Simulation summary

PBEsol gives AuCuSn2 (P-3m1, No. 164) a bulk modulus B0 of 93 GPa.